DFT results

We ran PBEsol on r2SCAN+rVV10 geometries on a freestanding (111)-oriented nonpolar Pbcn ZrO$_{2}$ thin film with a thickness of 5 cation layers (indexed on a 5.0 × 5.6 × 5.2 Å cell, with 4 H2O taken up on each face per 48 Å² cell) (remark: the same calculation in r2SCAN+rVV10 missed its lab check; the Pbcn crystal isn't quite a minimum; the bare film is only metastable) and found that its energy change from the bare film (per H2O taken up, negative if favorable) is -1.219 eV.

We ran LDA on r2SCAN+rVV10 geometries on a freestanding (110)-oriented tetragonal Hf$_{0.5}$Zr$_{0.5}$O$_{2}$ (P42/nmc) thin film with a thickness of 6 cation layers (indexed on a 3.6 × 3.6 × 5.2 Å cell, Hf and Zr in alternate planes, with 1 NH3 taken up on each face per 26 Å² cell) (remark: not checked against measurements; the bare film is only metastable; it may have no barrier to the lower form; only metastable) and found that its energy change from the bare film (per NH3 taken up, negative if favorable) is -1.802 eV.

When a freestanding (101)-oriented tetragonal HfO$_{2}$ (P42/nmc) thin film with a thickness of 5 cation layers (indexed on a 3.6 × 3.6 × 5.2 Å cell, with 4 H2O taken up on each face per 45 Å² cell) is calculated with r2SCAN on r2SCAN+rVV10 geometries (remark: the same calculation in r2SCAN+rVV10 missed its lab check; the bare film is only metastable; it may have no barrier to the lower form; only metastable), the energy change from the bare film (per H2O taken up, negative if favorable) is -1.179 eV.